compound	system	functional	remark	energy of the transition state relative to the neutral passivated site alone and a hole at the valence edge of 4H-SiC [eV]	energy of the final state relative to the neutral passivated site alone and a hole at the valence edge of 4H-SiC [eV]
Si dangling bond with two C back-bonds and one N back-bond near the nitridated SiO2/4H-SiC(11-20) interface	0.6 Å into the 4H-SiC from interface 2, total charge +1, reaction: Si-H → bare Si + H in a nearby bond	HSE06	one path at one site in one model; the bonds that change differ from those named; an end point may not be fully relaxed; this method missed its lab check	2.06	1.84